DFT results

r²SCAN predicts that Zn₃As₂ (space group R3̄c, No. 167) has a crystal density of 6.148 g cm⁻³, a mean distance to the closest neighbouring atom of 2.469 Å, an a-axis length of 6.375 Å, a lattice parameter c of 15.93 Å and a ⟨d⟩ from the As site to its 6 NNs of 2.586 Å. As measured, Zn3As2 (phase not stated) has a density of 5.53 g/cm³ (300 K). DD-r2SCANH predicts that Mg₃Se₂S (space group Pm, No. 6) has a theoretical smallest valence-to-conduction band gap at the same k-point of 4.698 eV. PET-OMAD-S (machine-learned potential) predicts that Sr₂IrRhZn₄ (space group Amm2, No. 38) has a bulk elastic modulus of 51 GPa. r²SCAN gives La₃Pd₂Ge₄ (space group C2/m, No. 12) (+1% uniaxial strain along [010], other dimensions held) a mean distance to the closest neighbouring atom of 2.734 Å, a minimum distance from La to its nearest neighbors of 3.236 Å and a largest La–ligand distance in the first coordination shell of 3.381 Å. HSE gives Bi₂SeO₆ (space group Cmce, No. 64) (on the lattice of Bi2TeO6) a theoretical band gap of 1.77 eV. LDA gives ScGe₃BiTe₆ (space group R3m, No. 160) (at 4 GPa) an average volume per atom of 26.2 Å³/atom. HSE gives CsAlTe₂ (space group Immm, No. 71) (at 8 GPa) a theoretical smallest valence-to-conduction band gap at the same k-point of 2.256 eV. PET-OMat-S (machine-learned potential) predicts that La₄Ir₃Zn (space group Pmm2, No. 25) has a bulk elastic modulus of 74 GPa. AM05 predicts that ZrTa2Al4 (space group I4/mmm) has a reflectivity at 589 nm of 52.93 %, a RI at 589 nm of 3.475, an imaginary part of the refractive index at 589 nm of 3.083, a RI at 193 nm of 1.706 and an imaginary part of the refractive index at 193 nm of 2.801. r²SCAN predicts that Ga₄B₄As₆BiSb (space group Pm, No. 6) has a crystal density of 5.824 g cm⁻³, a mean distance to the closest neighbouring atom of 2.215 Å, an a-axis length of 6.589 Å, a lattice parameter b of 3.807 Å, a lattice parameter c of 12.72 Å and a β (conventional cell) of 99.98 deg. PET-OMat-S (machine-learned potential) predicts that Ni₇Cu₂ (space group P3̄1m, No. 162) has an isotropic shear modulus μ (Hill approximation) of 83.36 GPa, a polycrystalline Young's modulus (Hill) of 218.6 GPa, a single-crystal elastic constant C11 of 331.7 GPa, a single-crystal elastic constant C12 of 135.4 GPa, a single-crystal elastic constant C13 of 112.0 GPa and a single-crystal elastic constant C33 of 350.9 GPa. r²SCAN gives Ta₂Se (space group C2/m, No. 12) a density of states within about 0.4 eV of the Fermi energy of 0.482 states/eV per atom.